Computed values

formula & space group & method & net moment [μB per atom] \\
\hline
NiCr2S4 & #12 & r²SCAN & 1.14 \\